{"formula": "combined attack of HF and H3O⁺ on a SiF3-NHCH3 cluster representing SiCN with Si–N bond rupture in aqueous medium", "case": "3 further explicit waters, etchant at 1 mol/L, its parts already together, associative path", "xc": "ωB97M-V/SMD//B3LYP-D4", "remark": "this method missed its lab check; no saddle was found, so a constrained structure stands in for it", "Gibbs free energy of TS2 (Si–F bond formation with H transfer) relative to the separated reactants at 25 °C [kJ mol⁻¹]": -26.6}
{"formula": "acid hydrolysis of the Si–N bond in the silicon nitride cluster model Si(NHSiH3)2F-NHSiH3 by H3O⁺ in aqueous solution", "case": "3 further explicit waters, etchant at 1 mol/L, associative path", "xc": "PBE0-D3(BJ)/SMD//B3LYP-D4", "remark": "this method missed its lab check; in ωB97M-V/SMD it lies below a neighboring minimum, so is no barrier from that side", "ΔG(separated reactants → TS2) at 25 °C (H transfer) [kJ mol⁻¹]": 31.7, "ΔG‡ for H transfer via TS3 measured from the separated reactants at 25 °C [kJ mol⁻¹]": 26.3}
{"formula": "NH2O⁻-induced splitting of SiH2(GeH3)-GeH3 (SiGe model cluster) at its Si–Ge bond under aqueous conditions", "case": "3 further explicit waters, etchant at 1 mol/L, associative path", "xc": "ωB97M-V/C-PCM//B3LYP-D4", "remark": "this method missed its lab check; no saddle was found, so a constrained structure stands in for it; in ωB97M-V/SMD it lies below a neighboring minimum, so is no barrier from that side", "Gibbs energy at 25 °C of the second transition state, where the silicon–germanium bond breaks, referenced to infinitely separated reactants [kJ mol⁻¹]": -1.7}
{"formula": "the aqueous cleavage of the Si-P bond of SiH2(OH)-PH2 (a cluster model of phosphorus-doped silicon) by acid hydrolysis with H3O⁺", "case": "3 further explicit waters, etchant at 1 mol/L, direct path with no adduct", "xc": "r2SCAN-D4/SMD//B3LYP-D4", "remark": "this method missed its lab check; no saddle was found, so a constrained structure stands in for it; probably too high, as the hydronium must stay beside the bond", "Gibbs energy of the second transition state relative to the separated reactants (Si-O forms, Si-P breaks and H transfer, 25 °C) [kJ/mol]": 59.1}
{"formula": "reaction GeH(GeH3)(OH)-GeH3 + NH2O⁻ (Ge-Ge cleavage, aqueous, Ge cluster model)", "case": "3 further explicit waters, etchant at 1 mol/L, associative path", "xc": "ωB97M-V/SMD//B3LYP-D4", "remark": "this method missed its lab check; the vibrations don't confirm a saddle", "ΔG(TS2, Ge–Ge cleavage) vs. separated reactants at 25 °C [kJ mol⁻¹]": 60.4}
{"formula": "the aqueous cleavage of the Si-N bond of Si(OH)3-NHSi(OH)3 (a cluster model of silicon nitride) by H3PO4", "case": "3 further explicit waters, etchant at 1 mol/L, associative path", "xc": "ωB97M-V/C-PCM//B3LYP-D4", "remark": "this method missed its lab check; in ωB97M-V/SMD it lies below a neighboring minimum, so is no barrier from that side", "ΔG(separated reactants → TS2) at 25 °C (H transfer) [kJ mol⁻¹]": 13.6}
{"formula": "HF2⁻-induced splitting of Si(OH)3-OSi(OSiH3)3 (SiO2 model cluster) at its Si–O bond under aqueous conditions", "case": "3 further explicit waters, etchant at 1 mol/L, associative path", "xc": "r2SCAN-D4/SMD//B3LYP-D4", "remark": "this method missed its lab check; in ωB97M-V/SMD it lies below a neighboring minimum, so is no barrier from that side", "ΔG(separated reactants → TS2) at 25 °C (H transfer) [kJ mol⁻¹]": 19.9}
{"formula": "Ge–Si bond oxidation in GeH(OH)2-SiH3 (SiGe cluster model) by aqueous H2O2", "case": "3 further explicit waters, etchant at 1 mol/L, multistep oxidation", "xc": "LC-ωPBE-D3(BJ)/SMD//B3LYP-D4", "remark": "this method missed its lab check; in ωB97M-V/SMD it lies below a neighboring minimum, so is no barrier from that side", "Gibbs energy at 25 °C of the second transition state, where the germanium–silicon bond breaks, referenced to infinitely separated reactants [kJ mol⁻¹]": 99.2}
{"formula": "oxidation of the Ge–Si bond in the SiGe cluster model GeH2F-SiH3 by HO2⁻ in water", "case": "3 further explicit waters, etchant at 1 mol/L, multistep oxidation", "xc": "PBE0-D3(BJ)/SMD//B3LYP-D4", "remark": "this method missed its lab check; the vibrations don't confirm a saddle", "Gibbs energy of the second transition state relative to the separated reactants (Si-O forms and Ge-O breaks, 25 °C) [kJ/mol]": 23.3}
{"formula": "aqueous oxidation of the Si-Sb bond of SiH2(OH)-SbH2 (a cluster model of antimony-doped silicon) by H2O2 with NH3", "case": "3 further explicit waters, etchant at 1 mol/L, its parts already together, multistep oxidation", "xc": "ωB97M-V/SMD//B3LYP-D4", "remark": "this method missed its lab check; in ωB97M-V/SMD it lies below a neighboring minimum, so is no barrier from that side", "Gibbs energy at 25 °C of the second transition state, where the silicon–antimony bond breaks, referenced to infinitely separated reactants [kJ mol⁻¹]": 22.5}
{"formula": "aqueous oxidation of the Si-Sb bond of SiH2(OH)-SbH2 (a cluster model of antimony-doped silicon) by H2O2 with F⁻", "case": "3 further explicit waters, etchant at 1 mol/L, its parts already together, multistep oxidation", "xc": "r2SCAN-D4/SMD//B3LYP-D4", "remark": "this method missed its lab check; the vibrations don't confirm a saddle", "Gibbs energy at 25 °C of the second transition state, where the silicon–antimony bond breaks, referenced to infinitely separated reactants [kJ mol⁻¹]": 56.6}
{"formula": "aqueous-phase Si–H scission by OH⁻ in the SiH(SiH3)2-H cluster model of Si", "case": "2 further explicit waters, etchant at 1 mol/L, associative path", "xc": "PBE0-D3(BJ)/SMD//B3LYP-D4", "remark": "this method missed its lab check; no saddle was found, so a constrained structure stands in for it", "Gibbs energy at 25 °C of the second transition state, where the silicon–hydrogen bond breaks, referenced to infinitely separated reactants [kJ mol⁻¹]": 50.0}
{"formula": "Ga–Sb bond oxidation in Ga(OH)2(H2O)-SbH2 (GaSb cluster model) by aqueous Br2", "case": "3 further explicit waters, etchant at 1 mol/L, multistep oxidation", "xc": "r2SCAN-D4/SMD//B3LYP-D4", "remark": "this method missed its lab check; no saddle was found, so a constrained structure stands in for it; includes the metal's uptake of water; the metal may hold too few waters", "free energy of the second transition state (formation of the Sb–Br bond) relative to the isolated reactants at 25 °C [kJ mol⁻¹]": -171.8}
{"formula": "aqueous cleavage of the Si-O bond of Si(OH)3-OSO2OH (a cluster model of SiO2 in sulfuric acid) by OH⁻ with N(CH3)4⁺", "case": "3 further explicit waters, etchant at 1 mol/L, its parts already together, associative path", "xc": "PBE0-D3(BJ)/SMD//B3LYP-D4", "remark": "this method missed its lab check; no saddle was found, so a constrained structure stands in for it", "ΔG(separated reactants → TS2) for Si–O bond cleavage with transfer of hydrogen at 25 °C [kJ mol⁻¹]": -100.7}
{"formula": "H2C2O4-mediated scission of the Mo–O bond of the MoO3 cluster model MoO2(OH)-OMoO2OH in water", "case": "3 further explicit waters, etchant at 1 mol/L, a path on which the metal first binds the new group", "xc": "ωB97M-V/C-PCM//B3LYP-D4", "remark": "this method missed its lab check; no saddle was found, so a constrained structure stands in for it; includes the metal's uptake of water; the metal may hold too few waters; forms with a further bridge, which can be much lower, were left out", "free energy of the second transition state (formation of the Mo–O bond) relative to the isolated reactants at 25 °C [kJ mol⁻¹]": -2.2}
{"formula": "aqueous hydrolytic cleavage of the Si-O bond of Si(OSiH3)3-OH (SiO2 cluster model) with NH4⁺ assistance", "case": "3 further explicit waters, etchant at 1 mol/L, associative path", "xc": "LC-ωPBE-D3(BJ)/SMD//B3LYP-D4", "remark": "this method missed its lab check; in ωB97M-V/SMD it lies below a neighboring minimum, so is no barrier from that side", "ΔG(separated reactants → TS2) for Si–O bond cleavage with transfer of hydrogen at 25 °C [kJ mol⁻¹]": 81.6}
{"formula": "combined attack of H3PO4 and H3O⁺ on a Si(OH)2F-OSiH3 cluster representing SiO2 with Si–O bond rupture in aqueous medium", "case": "3 further explicit waters, etchant at 1 mol/L, its parts already together, associative path", "xc": "ωB97M-V/C-PCM//B3LYP-D4", "remark": "this method missed its lab check; in ωB97M-V/SMD it lies below a neighboring minimum, so is no barrier from that side", "relative Gibbs energy of TS2 (2 H transfers, 25 °C, separated reactants = 0) [kJ mol⁻¹]": 76.7, "ΔG(separated reactants → Si-O cleavage TS3) at 25 °C [kJ mol⁻¹]": 74.0}
{"formula": "reaction of HF2⁻(aq) with the low-k SiOCH model cluster Si(CH3)F2-OSiH3 that cleaves the Si–O bond", "case": "3 further explicit waters, etchant at 1 mol/L, associative path", "xc": "LC-ωPBE-D3(BJ)/SMD//B3LYP-D4", "remark": "this method missed its lab check; the vibrations don't confirm a saddle", "ΔG(separated reactants → TS2) at 25 °C (H transfer) [kJ mol⁻¹]": 46.4, "ΔG(separated reactants → Si-O cleavage TS3) at 25 °C [kJ mol⁻¹]": 60.3}
{"formula": "the aqueous oxidation of the Si-P bond of SiH2(OH)-PH2 (a cluster model of phosphorus-doped silicon) by H2SO5", "case": "3 further explicit waters, etchant at 1 mol/L, its parts already together, multistep oxidation", "xc": "ωB97M-V/C-PCM//B3LYP-D4", "remark": "this method missed its lab check; in ωB97M-V/SMD it lies below a neighboring minimum, so is no barrier from that side", "relative Gibbs energy of TS2 (2 H transfers, 25 °C, separated reactants = 0) [kJ mol⁻¹]": -322.9, "Gibbs free energy change at 25 °C on going from the separated reactants to transition state 4 (breaking of the Si-P bond) [kJ mol⁻¹]": -346.8}
{"formula": "the aqueous cleavage of the Si-N bond of Si(OH)3-NHSiH3 (a cluster model of silicon nitride) by water", "case": "1 further explicit water, in pure water, associative path", "xc": "PBE0-D3(BJ)/SMD//B3LYP-D4", "remark": "this method missed its lab check; in ωB97M-V/SMD it lies below a neighboring minimum, so is no barrier from that side", "Gibbs energy at 25 °C of the second transition state, where the silicon–nitrogen bond breaks, referenced to infinitely separated reactants [kJ mol⁻¹]": 31.0}
{"formula": "HF2⁻-induced rupture of the Ge–Ge bond in the model germanium cluster GeH(GeH3)2-GeH3 in water with NH4⁺ present", "case": "3 further explicit waters, etchant at 1 mol/L, its parts already together, direct path with no adduct", "xc": "ωB97M-V/C-PCM//B3LYP-D4", "remark": "this method missed its lab check; the vibrations don't confirm a saddle", "ΔG(separated reactants → TS2) at 25 °C (H transfer) [kJ mol⁻¹]": 163.1}
{"formula": "the aqueous cleavage of the Sn-O bond of Sn(CH3)2(OH)-OSn(OH)2CH3 (a cluster model of a tin-oxo resist) by H3PO4", "case": "3 further explicit waters, etchant at 1 mol/L, a path on which the metal first binds the new group", "xc": "ωB97M-V/SMD//B3LYP-D4", "remark": "this method missed its lab check; no saddle was found, so a constrained structure stands in for it; includes the metal's uptake of water; the metal may hold too few waters; forms with a further bridge, which can be much lower, were left out", "Gibbs energy at 25 °C of the second transition state, where the tin–oxygen bond breaks, referenced to infinitely separated reactants [kJ mol⁻¹]": -16.3}
{"formula": "wet HF etch of the Si-O bond in Si(OH)3-OSi(CH3)3, a cluster representing a silylated oxide or low-k film", "case": "3 further explicit waters, etchant at 1 mol/L, associative path", "xc": "LC-ωPBE-D3(BJ)/SMD//B3LYP-D4", "remark": "this method missed its lab check; in ωB97M-V/SMD it lies below a neighboring minimum, so is no barrier from that side", "ΔG(separated reactants → TS2) at 25 °C (H transfer) [kJ mol⁻¹]": 47.7}
{"formula": "aqueous-phase attack of the OH⁻ ion that cleaves the Si–N bond of Si(NH2)3-NH2 (a cluster representing silicon nitride)", "case": "4 further explicit waters, etchant at 1 mol/L, associative path", "xc": "ωB97M-V/SMD//B3LYP-D4", "remark": "this method missed its lab check; in ωB97M-V/SMD it lies below a neighboring minimum, so is no barrier from that side", "ΔG(separated reactants → TS2) at 25 °C (H transfer) [kJ mol⁻¹]": 38.1}